Simulation summary

Within rev-vdW-DF2, the TiF<sub>4</sub> adsorption complex on clean Cu(111) (associative (non-dissociative) adsorption at 1.14 nm⁻²) (remark: the same calculation in r2SCAN+rVV10 missed its lab check) is found to have an adsorption energy (negative if bound) of -0.22 eV.